Simulation summary

When one impact of a neutral 35 eV Ar atom on free sheet of graphene (incident along the normal, aimed at a point 0.1 Å from the middle of the widest gap between the top atoms, on a line that passes 1.32 Å from C at the top and 1.36 Å from C at the top, slab at 0 K) is calculated with r2SCAN molecular dynamics (remark: not checked against measurements; one trajectory, not a mean), the number of the slab's bonds left broken is 0.00.
When AlMe2Cl adsorbed on amorphous Si3N4 with 4.3 NH2 and 4.3 NH per nm² (not dissociated, surface concentration 0.86E14 cm-2) is calculated with r2SCAN+rVV10 (remark: not checked against measurements; one small patch, and a learned potential made the glass; counts from the monomer, though the vapour can be largely dimers; the surface is metastable, as it has a lower form), the adsorption energy (negative if bound) is -1.98 eV.
When one triplet O2 molecule in SiO₂ in a low-density amorphous state (energetically preferred site in one glass model, centered 3.15 Å from the nearest atom of the unperturbed network, closest approach O–O at 3.11 Å) is calculated with r2SCAN on r2SCAN+rVV10 geometries (remark: not checked against measurements; the glass is a bond-switching model; the search can miss sites where the gas takes an electron or reacts), the solution energy (from the free gas, negative if bound) is -0.11 eV.
When interstitial Cr in MgO [Fm-3m] is calculated with HSE06, the distance from the Cr atom to its nearest neighbour, O (charge +2) is 1.91 Å, the distance from the Cr atom to its nearest neighbour, O (charge +1) is 1.90 Å and the distance from the Cr atom to its nearest neighbour, O (charge 0) is 1.87 Å.
We ran PBEsol on polar orthorhombic (Pca21) Hf0.5Zr0.5O2 ((101) film at -2% biaxial strain, one quasi-random Hf16Zr16O64 cell, single domain, axis 1 the long one and 3 along the polarization as counted from fluorite) (remark: not checked against measurements) and found that its elastic constant C11 is 418 GPa, its elastic constant C22 is 379 GPa, its elastic constant C33 is 378 GPa, its elastic constant C23 is 134 GPa, its elastic constant C13 is 132 GPa and its elastic constant C12 is 180 GPa.
When the loss of NH₂ from AlH(NH₂) to give AlH in the gas phase is calculated with ωB97M-V//ωB97X-D3(BJ) (remark: not checked against measurements), the bond dissociation energy at 0 K is 2.92 eV.
We ran PBEsol on the close-packed A-step edge (square microfacet) on the (111) face of nickel disilicide (fluorite structure, unreconstructed, full Si-Ni-Si trilayer termination, single-layer step on vicinal (112), terrace width 8.8 Å, second most stable edge in PBEsol at midpoint chemical potentials, lowest-coordinated edge atom 5-fold Si, 1 excess Si per period relative to bulk and terraces, for the 8-fold coordinated Si atom (2.80 Å cutoff)) and found that its outward displacement from the bulk site (normal to the vicinal surface) is 0.10 Å and its mean change in its bond lengths from the bulk is 0.7 %.
We ran r2SCAN with HSE06 band edges on Zr on Li's site in ferroelectric LiNbO3 [R3c] (remark: a further charge may be stable) and found that its highest stable charge is 3 e and its lowest stable charge is 2 e.